r²SCAN+rVV10 run on tetragonal Cs2PtBrCl5 (I4mm) finished: in-plane (ab) hole effective mass = 4.8 mₑ, mh* along c = 4.2 mₑ
r²SCAN run on orthorhombic ScNpO4 (Cmmm) finished: mh* along c = 4.2 mₑ
r²SCAN run on KAc(SO4)2 (P-1) finished: hole effective mass at 7° from the a* axis = 5.8 mₑ, hole effective mass along a direction 15° from [01−1] = 20 mₑ
r²SCAN+rVV10 run on CsMg4BiSb2 (P4/mmm) finished: in-plane (ab) hole effective mass = 1.4 mₑ, mh* along c = 0.52 mₑ
r²SCAN+rVV10 run on tetragonal Ba5Sb3F (I4/mcm) finished: in-plane (ab) hole effective mass = 0.47 mₑ, mh* along c = 2.5 mₑ
r²SCAN run on YAuSnS3 (Pnma) finished: mh* along a = 0.40 mₑ, mh* along c = 0.66 mₑ, hole mass along the b-axis = 1.1 mₑ
r²SCAN+U run on Sr2CoGe2O7 (P-421m) finished: in-plane (ab) hole effective mass = 18 mₑ
r²SCAN+rVV10 run on KZnScCl6 (P-31c) finished: in-plane (ab) hole effective mass = 4.2 mₑ
r²SCAN+rVV10 run on monoclinic C12H12BrNO5 (P2_1) finished: mh at 2° to [100] = 5.0 mₑ, hole mass along the b-axis = 8.2 mₑ
r²SCAN run on rhombohedral Rb2LiCu3F12 (R-3m) finished: in-plane (ab) hole effective mass = 18 mₑ, mh* along c = 16 mₑ
r²SCAN run on Mg2Zn2As3 (C2/m) finished: hole mass along the b-axis = 0.17 mₑ, mh* along a = 1.9 mₑ, effective mass of holes along c* = 6.5 mₑ
r²SCAN run on rhombohedral PmPuO4 (R-3m) finished: in-plane (ab) hole effective mass = 3.3 mₑ, mh* along c = 2.1 mₑ